When CuK4RbO2Te (P4/mmm, tetragonal) is calculated with DFT-PBEsol, the elastic stiffness constant C33 is 52.48 GPa, the elastic stiffness constant C44 is 6.90 GPa, the isotropic Poisson ratio (VRH) is 0.301, the polycrystalline longitudinal sound velocity is 3.627 km/s, the vt (polycrystal) is 1.935 km/s and the Debye temperature from elastic constants is 209.8 K.

We ran DFT-HSE06 on Al3BN2P2 (P3m1) and found that its elastic stiffness constant C33 is 350.3 GPa, its elastic stiffness constant C44 is 63.77 GPa, its isotropic Poisson ratio (VRH) is 0.248, its empirically predicted hardness HV is 13.46 GPa, its polycrystalline longitudinal sound velocity is 9.602 km/s and its vt (polycrystal) is 5.555 km/s.

We ran DFT-PBEsol on TaZrCrMo3 (R3m) and found that its elastic stiffness constant C33 is 303.6 GPa, its elastic stiffness constant C44 is 57.23 GPa, its isotropic Poisson ratio (VRH) is 0.369, its polycrystalline longitudinal sound velocity is 5.499 km/s, its vt (polycrystal) is 2.509 km/s and its Debye temperature from elastic constants is 331.2 K.

We ran DFT-PBEsol on GaMg2AgS4 (I-42m, tetragonal) and found that its elastic stiffness constant C33 is 75.14 GPa, its elastic stiffness constant C44 is 26.66 GPa, its isotropic Poisson ratio (VRH) is 0.362, its polycrystalline longitudinal sound velocity is 5.159 km/s, its vt (polycrystal) is 2.401 km/s and its Debye temperature from elastic constants is 288.6 K.

When Hg2CuBS4 (I-4, tetragonal) is calculated with DFT-PBEsol, the elastic stiffness constant C33 is 99.44 GPa, the elastic stiffness constant C44 is 39.21 GPa, the isotropic Poisson ratio (VRH) is 0.343, the polycrystalline longitudinal sound velocity is 4.301 km/s, the vt (polycrystal) is 2.104 km/s and the Debye temperature from elastic constants is 264.6 K.

We ran DFT-PBEsol on MgB2SiO6 (R-3, rhombohedral) and found that its elastic stiffness constant C33 is 239.6 GPa, its elastic stiffness constant C44 is 70.31 GPa, its isotropic Poisson ratio (VRH) is 0.233, its polycrystalline longitudinal sound velocity is 9.602 km/s, its vt (polycrystal) is 5.665 km/s and its Debye temperature from elastic constants is 925.8 K.

When W5NbTa2 (P-4m2, tetragonal) is calculated with DFT-PBEsol, the elastic stiffness constant C33 is 451.8 GPa, the elastic stiffness constant C44 is 104.5 GPa, the isotropic Poisson ratio (VRH) is 0.319, the polycrystalline longitudinal sound velocity is 4.941 km/s, the vt (polycrystal) is 2.547 km/s and the Debye temperature from elastic constants is 335.2 K.

When NbScLaNaO6 (R3, rhombohedral) is calculated with DFT-PBEsol, the elastic stiffness constant C33 is 122.0 GPa, the elastic stiffness constant C44 is 40.05 GPa, the highest Gamma-point phonon wavenumber of the calculated cell is 703.1 cm^-1, the isotropic Poisson ratio (VRH) is 0.297, the polycrystalline longitudinal sound velocity is 5.678 km/s and the vt (polycrystal) is 3.051 km/s.

When Ir5ZrP (P4/mmm, tetragonal) is calculated with DFT-HSE06, the elastic stiffness constant C33 is 537.8 GPa, the elastic stiffness constant C44 is 130.5 GPa, the isotropic Poisson ratio (VRH) is 0.283, the polycrystalline longitudinal sound velocity is 5.425 km/s, the vt (polycrystal) is 2.982 km/s and the Debye temperature from elastic constants is 403.0 K.

We ran DFT-HSE06 on In3SbSe2 (I4/mmm) and found that its elastic stiffness constant C33 is 134.4 GPa, its elastic stiffness constant C44 is 20.20 GPa, its isotropic Poisson ratio (VRH) is 0.302, its polycrystalline longitudinal sound velocity is 3.636 km/s, its vt (polycrystal) is 1.936 km/s and its Debye temperature from elastic constants is 217.1 K.

When strontium hexafluorozirconate (P312, trigonal) is calculated with DFT-PBEsol, the elastic stiffness constant C33 is 47.02 GPa, the elastic stiffness constant C44 is 31.28 GPa, the isotropic Poisson ratio (VRH) is 0.233, the polycrystalline longitudinal sound velocity is 3.272 km/s, the vt (polycrystal) is 1.930 km/s and the Debye temperature from elastic constants is 240.9 K.

When CoV3Hf2 (R-3m, rhombohedral) is calculated with HSEsol, the elastic stiffness constant C33 is 278.6 GPa, the elastic stiffness constant C44 is 92.29 GPa, the isotropic Poisson ratio (VRH) is 0.330, the polycrystalline longitudinal sound velocity is 5.258 km/s, the vt (polycrystal) is 2.651 km/s and the Debye temperature from elastic constants is 359.1 K.

When Tl2GeCl5Br (I4mm, tetragonal) is calculated with DFT-PBEsol, the elastic stiffness constant C33 is 26.55 GPa, the elastic stiffness constant C44 is 12.38 GPa, the highest Gamma-point phonon wavenumber of the calculated cell is 301.5 cm^-1, the isotropic Poisson ratio (VRH) is 0.273, the polycrystalline longitudinal sound velocity is 2.422 km/s and the vt (polycrystal) is 1.355 km/s.

When LaY2In3 (P4/mmm) is calculated with DFT-HSE06, the elastic stiffness constant C33 is 75.71 GPa, the elastic stiffness constant C44 is 49.79 GPa and the isotropic Poisson ratio (VRH) is 0.285.

We ran DFT-PBEsol on AlMo2VC2 (P63/mmc, hexagonal) and found that its elastic stiffness constant C33 is 410.1 GPa, its elastic stiffness constant C44 is 139.7 GPa, its isotropic Poisson ratio (VRH) is 0.255, its polycrystalline longitudinal sound velocity is 7.815 km/s, its vt (polycrystal) is 4.481 km/s and its Debye temperature from elastic constants is 655.1 K.

When MgCN2 (R-3m) is calculated with DFT-PBEsol, the elastic stiffness constant C33 is 387.1 GPa, the elastic stiffness constant C44 is 2.13 GPa and the isotropic Poisson ratio (VRH) is 0.389.